Simulation summary

crystal, case, functional, remark, result
F-terminated amorphous Al2O3 (7.2 F nm⁻²), "C atom (bonded to 3 H and Pt; one of 3 alike) of intact adsorbed Pt(MeCp)Me3, adsorption density 0.90 nm⁻²", r²SCAN+rVV10, "one small patch, and a learned potential made the glass; the surface is metastable, as it has a lower form", r(C-H) 1.09 Å; r(C-Pt) 2.05 Å; height h above the top non-H atom of the adsorbate-free slab 3.7 Å
4H-carborundum, "complex formed by a Ge dopant on a Si site and antisite Si on the C sublattice (Ge_Si–Si_C), Si_h–C_k site pair, total magnetization 1 μ_B (q = +1) and 0 μ_B (q = 0)", HSE06, the same atoms are lower as another defect; such energies were too low in their lab check, "vertical photoluminescence energy for electron capture at charge +1 2.48 eV; vertical optical ionization energy, hole to the valence band, initial charge state +1 0.66 eV"